DFT results

compound	space group	theory	volume per atom [A^3/atom]
HfSnZnN	Cmcm	PBEsol	18
LaAgInGa	F-43m	r2SCAN	23
V8Au	I4/mmm	r2SCAN	14
ordered HfS1.5Te0.5	Pm	rev-vdW-DF2	25
Cu3In	P63/mmc	r2SCAN	14
Ba2CdBi2	Cmc21	PBEsol	38
MgPb3S4	R-3m	PET-MAD-S 1.6 (machine-learned potential)	24
Ca2Y4Au4ZnAgIn6	Imm2	HSE06	23